Relaxed structures from a DFT study of the gas-phase ligand exchange Ir(acac)(cod) + Al(CH3)2Cl → Ir(cod)Cl + Al(acac)(CH3)2; acac: acetylacetonate, cod: 1,5-cyclooctadiene

They can include metastable forms and fragments. Learned potentials proposed many of the starting structures.

The products' complex (1 Al, 15 C, 1 Cl, 25 H, 1 Ir and 2 O atoms, singlet), relaxed in ωB97X-D3(BJ):
45
pbc="F F F"
Ir -1.284 0.626 -1.112
C 1.395 1.063 3.63
H 1.463 2.141 3.838
H 0.37 0.748 3.883
H 2.113 0.517 4.257
C 1.62 0.834 2.161
O 0.82 1.454 1.383
C 2.632 -0.033 1.719
H 3.271 -0.514 2.459
C 2.798 -0.366 0.364
C 3.823 -1.386 -0.051
H 4.415 -1.757 0.795
H 3.306 -2.229 -0.535
H 4.489 -0.937 -0.803
O 2.097 0.124 -0.581
C -0.562 -1.347 -0.966
H 0.41 -1.423 -1.461
C -1.706 -1.319 -1.805
H -1.517 -1.363 -2.885
C -3.078 -1.826 -1.362
H -3.593 -2.272 -2.227
H -2.95 -2.644 -0.638
C -3.956 -0.705 -0.772
H -4.51 -0.217 -1.589
H -4.721 -1.127 -0.094
C -3.151 0.373 -0.067
H -3.634 1.356 -0.016
C -2.102 0.133 0.837
H -1.819 0.962 1.494
C -1.696 -1.254 1.311
H -1.38 -1.195 2.364
H -2.574 -1.918 1.299
C -0.553 -1.842 0.467
H 0.41 -1.549 0.911
H -0.579 -2.947 0.486
Al 0.928 1.587 -0.468
C 2.156 3.051 -0.895
H 2.755 3.313 -0.003
H 1.652 3.972 -1.228
H 2.874 2.759 -1.681
C 0.083 0.998 -2.678
H 0.642 0.129 -3.055
H 0.749 1.878 -2.736
H -0.718 1.243 -3.406
Cl -1.187 2.91 -0.543

An intermediate (1 Al, 15 C, 1 Cl, 25 H, 1 Ir and 2 O atoms, singlet), relaxed in ωB97X-D3(BJ):
45
pbc="F F F"
Ir 1.106 -0.415 -0.112
C -3.62 0.999 -0.942
H -3.688 1.43 0.069
H -4.032 1.707 -1.673
H -4.224 0.078 -0.948
C -2.188 0.638 -1.228
O -1.621 -0.139 -0.358
C -1.544 1.115 -2.35
H -2.117 1.752 -3.025
C -0.219 0.763 -2.772
C 0.18 1.167 -4.174
H 1.259 1.028 -4.315
H -0.362 0.536 -4.898
H -0.099 2.212 -4.374
O 0.634 0.138 -2.107
C 2.566 -1.16 1.147
H 2.707 -2.23 0.947
C 1.407 -0.812 1.908
H 0.777 -1.647 2.229
C 1.323 0.431 2.793
H 0.698 0.209 3.671
H 2.319 0.679 3.19
C 0.721 1.619 2.022
H 1.055 2.584 2.444
H -0.375 1.594 2.125
C 1.026 1.549 0.537
H 0.312 2.091 -0.097
C 2.313 1.296 -0.022
H 2.478 1.651 -1.047
C 3.572 1.133 0.821
H 3.468 1.697 1.76
H 4.426 1.583 0.293
C 3.85 -0.352 1.097
H 4.465 -0.763 0.281
H 4.432 -0.488 2.028
Al -1.835 -1.845 0.2
C -3.155 -2.743 -0.936
H -3.066 -3.84 -0.856
H -3.023 -2.488 -2.003
H -4.194 -2.49 -0.66
C -1.956 -1.9 2.151
H -1.504 -2.81 2.58
H -3.014 -1.888 2.468
H -1.466 -1.032 2.623
Cl 0.204 -2.635 -0.49

An intermediate (1 Al, 15 C, 1 Cl, 25 H, 1 Ir and 2 O atoms, singlet), relaxed in ωB97X-D3(BJ):
45
pbc="F F F"
Ir 0.862 -0.24 0.044
C -3.266 1.239 -1.005
H -3.244 1.837 -0.08
H -3.609 1.862 -1.841
H -3.98 0.415 -0.849
C -1.899 0.662 -1.241
O -1.432 -0.056 -0.243
C -1.234 0.867 -2.423
H -1.755 1.442 -3.19
C 0.029 0.293 -2.813
C 0.368 0.318 -4.282
H 1.393 -0.041 -4.439
H -0.337 -0.326 -4.83
H 0.259 1.339 -4.68
O 0.871 -0.226 -2.05
C 1.258 -0.799 2.03
H 0.637 -1.664 2.284
C 0.614 0.464 2.01
H -0.461 0.466 2.224
C 1.347 1.768 2.314
H 0.674 2.441 2.867
H 2.189 1.561 2.993
C 1.835 2.443 1.025
H 2.749 3.04 1.203
H 1.067 3.151 0.672
C 2.049 1.422 -0.078
H 2.024 1.86 -1.085
C 2.86 0.221 0.065
H 3.358 -0.13 -0.848
C 3.602 -0.107 1.362
H 3.875 0.824 1.884
H 4.553 -0.609 1.129
C 2.744 -1.014 2.258
H 2.955 -2.066 2.011
H 2.993 -0.887 3.327
Al -1.989 -1.773 0.208
C -3.293 -2.364 -1.132
H -3.321 -3.468 -1.166
H -3.037 -2.023 -2.15
H -4.323 -2.031 -0.917
C -2.415 -1.839 2.114
H -2.678 -2.868 2.416
H -3.291 -1.206 2.342
H -1.595 -1.51 2.772
Cl -0.005 -2.688 -0.213
